Computed values

Compound & Symmetry & System & Theory & Remark & Result \\
\hline
V$_5$Mn$_7$O$_{16}$ & P$\bar{1}$ & - & r2SCAN+U & - & modulus of rigidity 53 GPa; Young's modulus of elasticity 143 GPa \\
CuAg$_2$SbSe$_4$ & I$\bar{4}$ & - & r2SCAN+rVV10 & - & density 5.86 g/cc; energy relative to the most stable decomposition products 35 meV per atom; E$_{coh}$ 3.15 eV per atom \\
Na2NbI6 & R-3 & - & HSE & - & theoretical electronic band gap 1.09 eV \\
In3CrO6 & R-3 & - & r²SCAN & - & cell volume per atom 12.2 Å3/atom \\
CdAl2Br8 & Pc & - & HSE & - & theoretical E$_g$ (direct) 4.41 eV \\
BiCuSbAs & P4/mmm & (001) surface plane & the study of adsorption in HSE06+D4 (starting from r2SCAN's structures) & on one of two sides that nearly tie & H* adsorption energy ΔE$_{ads}$ (hybrid DFT, HSE06+D4) 0.67 eV \\
Fe$_8$TaHf$_3$ & P3m1 & - & r²SCAN & - & formation enthalpy -0.20 eV per atom \\
WTaSi$_4$ & P4/mmm & (111) surface plane & r²SCAN & - & surface energy 2.56 J/m² \\
Pb$_2$BaO$_2$Te & P2$_1$/m & (101) surface plane & r2SCAN+rVV10 & - & surface energy 0.38 J/m² \\
PbGe$_7$ & P$\bar{4}$3m & (210) surface plane & r²SCAN & - & surface energy 0.84 J/m² \\
Tc$_5$Si$_3$ & I4/mcm & (111) surface plane & r²SCAN & - & surface energy 2.39 J/m² \\
PdSO$_3$ & P2$_1$/m & - & G0W0 with spin-orbit coupling & - & theoretical electronic band gap 2.87 eV \\
Pb$_3$K$_2$I$_8$ & C2/m & - & r2SCAN+rVV10 & - & cell volume per atom 46.4 Å3/atom \\
LuCa$_2$SbO$_6$ & R$\bar{3}$ & - & HSE & - & theoretical E$_g$ (direct) 5.85 eV \\
Zn$_3$CuBa$_3$ & C2/m & (20$\bar{1}$) surface plane & r²SCAN & - & r²SCAN ΔE$_{ads}$(H) -0.53 eV \\
AcVO4 & I41/amd & - & r2SCAN+U & - & modulus of rigidity 29 GPa; Young's modulus of elasticity 79 GPa \\
InZnAsTe & R3m & neutral V$_{\mathrm{Zn}}$ & r²SCAN & - & vacancy-induced Δμ$_{tot}$ 0.00 μ_B \\
PbTe$_2$ & I4/mcm & - & r²SCAN & - & cell volume per atom 33.8 Å3/atom \\
Sr16Ge7O29(CO3) & P1 & no spin & r2SCANh & - & formation enthalpy -2.71 eV per atom \\
BeTaB & P$\bar{6}$m2 & - & r²SCAN & - & formation enthalpy -0.72 eV per atom \\
Hf$_3$O & R$\bar{3}$c & - & r2SCAN+rVV10 & - & formation enthalpy -1.50 eV per atom \\
ZnIn2SiAs4 & I-42m & - & HSE & - & theoretical electronic band gap 1.17 eV \\
PtIr$_2$Mo$_2$B$_5$ & Amm2 & - & r²SCAN & - & compression modulus 296 GPa \\
tetragonal Y$_2$Ge$_2$O$_7$ & - & - & HSE & - & magnetic moment per atom 0.00 μB/atom \\
distorted infinite-layer FeCaO$_2$ & - & - & r2SCAN+U+rVV10 & - & density 4.21 g/cc; energy relative to the most stable decomposition products 32 meV per atom \\
SrLa2Se4 & I-42d & (211) surface & r2SCAN+rVV10 & - & surface energy 0.83 J/m² \\
NbTiN$_2$ & P4/mmm & - & r²SCAN & - & density 6.90 g/cc; energy relative to the most stable decomposition products 119 meV per atom; E$_{coh}$ 6.69 eV per atom; density of states at the Fermi level 0.44 per eV per atom \\
Cu$_2$Ni$_5$Sb & I4/mmm & - & r²SCAN & - & cell volume per atom 11.7 Å3/atom \\
ScBiSe$_3$ & Pnma & - & r2SCAN+rVV10 & - & density 6.15 g/cc; energy relative to the most stable decomposition products 17 meV per atom; E$_{coh}$ 4.16 eV per atom \\
ThNd$_2$Si$_4$ & Immm & - & r²SCAN & - & formation enthalpy -0.76 eV per atom \\
Al$_{27}$AgCu$_8$As$_{18}$Se$_{18}$ & P$\bar{4}$m2 & - & r2SCANh & - & magnetic moment per atom 0.00 μB/atom \\
CdHg$_2$Se$_2$S & Cmc2$_1$ & - & the study of doping limits (r2SCAN+rVV10, against HSE06's band edges) & - & n-type doping limit below the conduction band minimum -0.77 eV; p-type doping limit above the VBM 0.03 eV; max(n-type doping limit below CBM, p-type doping limit above VBM) 0.03 eV \\